Calculated properties

Calculations on defect chalcopyrite Ga₂HgS₄ ([001] axis strained uniaxially by -1%) with GGA-PBE (remark: doubtful) yield a hole effective mass (harmonic mean over directions) of 0.447 m0.
With PBE+D3, we obtain for beta-Si3N4 (P63/m) (+1.5% shear strain between [11-20] and [1-100]) a hole effective mass (harmonic mean over directions) of 1.003 m0, a ΔE vs. the undeformed cell of 0.793 meV/atom and a shear component of the stress tensor of 1.570 GPa.
With GGA-PBEsol, we obtain for TlCu2Br3 (Cmcm) (on the lattice of CsCu2Br3) a hole effective mass (harmonic mean over directions) of 2.181 m0.
With r²SCAN, we obtain for ordered Si₂.₅Ge₀.₅N₄ (No. 9) ([100] axis strained uniaxially by -0.8%) a hole effective mass (harmonic mean over directions) of 1.428 m0, a ΔE vs. the undeformed cell of 0.790 meV/atom and a σ_uniaxial (tensile > 0) of -2.693 GPa.
Calculations on V₂BiLiO₇ (No. 5) with r²SCAN yield a hole effective mass (harmonic mean over directions) of 1.384 m0.
With GGA-PBEsol, we obtain for CaGa2S4 (Cccm) (+1.5% uniaxial strain along [100]) (remark: doubtful) a hole effective mass (harmonic mean over directions) of 0.724 m0.
Calculations on BiInGa2O6 (R-3) (R-3 order with 100% unlike pairs) with GGA-PBE yield a hole effective mass (harmonic mean over directions) of 2.146 m0, a maximum zone-centre phonon frequency ω_max of the modelled cell of 587.6 cm-1 and a configurational energy (R3 ordering taken as zero) of 6.478 meV/atom.
Calculations on Ca3BN2Br3 (R32) with GGA-PBEsol yield a hole effective mass (harmonic mean over directions) of 2.663 m0.
Calculations on perovskite MgGeO₃ with PBE+D3 yield a hole effective mass (harmonic mean over directions) of 1.173 m0.
With LDA, we obtain for HgK₄As₂ (No. 166) a hole effective mass (harmonic mean over directions) of 1.908 m0.
Calculations on elpasolite InNaCs₂Cl₆ ((001)-plane biaxial strain: +1.6%) with GGA-PBEsol (remark: doubtful) yield a hole effective mass (harmonic mean over directions) of 1.639 m0.
Calculations on GaBiS₂Te (No. 44) with mBJ yield a hole effective mass (harmonic mean over directions) of 1.643 m0.